Calculated properties

Within r2SCAN meta-GGA, the Ti_Ga defect in monoclinic gallium sesquioxide (octahedral Ga site, +1 charge state) is found to have a distance from Ti to O (the 2 nearest O) of 1.89 Å, a stretching force constant between Ti and O (the 2 nearest O) of 10.3 eV/Å², a distance from Ti to O (the 3rd nearest O) of 1.93 Å, a stretching force constant between Ti and O (the 3rd nearest O) of 7.3 eV/Å², a distance from Ti to O (the 4th nearest O) of 2.02 Å and a stretching force constant between Ti and O (the 4th nearest O) of 3.8 eV/Å².